Simulation summary

O vacancy near the o-Hf0.5Zr0.5O2(100)/a-Al2O3 interface, a-Al2O3 side, 4.2 Å from interface 1, site with 3 Al nearest neighbors / TASK (remark: one site in one model; not converged with the cell's size; a lower structure may be missing; the same calculation in HSE06 missed its lab check) / transition level above valence band of orthorhombic Hf0.5Zr0.5O2 (+2/0): 3.64 eV
O vacancy near the o-Hf0.5Zr0.5O2(100)/a-SiO2 interface, d = 3.0 Å from interface 1, in the o-Hf0.5Zr0.5O2 region / DFT-r2SCAN (remark: one site in one model; a nearby site is lower; a lower state of another sort isn't counted; the same calculation in HSE06 missed its lab check) / transition level above valence band of orthorhombic Hf0.5Zr0.5O2 (+2/+1): 3.28 eV